Task: estimate the r²SCAN-L result for Ba2Ga3Si3In2 (C2) (remark: doubtful: it includes the strain energy of another functional's geometry).
Answer: heat of formation -0.25 eV per atom